PtIrFeTa (Pmmm) by r²SCAN → real part of the dielectric function at 633 nm 21, imaginary relative permittivity (2nk) at 633 nm 34
Sn3IrSr (I4mm) by r²SCAN → real part of the dielectric function at 633 nm 0.31, imaginary relative permittivity (2nk) at 633 nm 16